First-principles data

With r²SCAN, we obtain for CrIr (P4/mmm) (on the lattice of VIr) (remark: doubtful) an elastic-constant Debye temperature TD of 414.5 K.
Calculations on ordered In₀.₅Ga₀.₂₅Al₀.₂₅N (Amm2) (+1% uniaxial strain along [100]) with PET-OMat-S+D3(BJ) (machine-learned potential) yield an E_strained − E_unstrained of 0.849 meV/atom and a σ_uniaxial (tensile > 0) of 2.056 GPa.